W on the Hf sublattice at the 180° domain boundary on (010) in polar orthorhombic Hf0.5Zr0.5O2 (Pca2_1, No. 29), same tetragonal pattern in both domains, no polar-layer offset, cation species alternating by plane along [001], defect charge +2, site (0, 0, 0) of the nonpolar parent cell, wall area per defect 53 Å², wall moving by the shift-inside path (O stays within its cation tetrahedron) by LDA on r²SCAN+rVV10 geometries (remark: not checked against measurements; the wall slides freely from some places; uncorrected for its images' field, which can attract the wall; may be far too low, as this method favours a form midway through the step) → activation energy for the domain wall to step through the defect (easier direction) 0.398 eV, activation energy for the domain wall to step through the defect (harder direction) 0.568 eV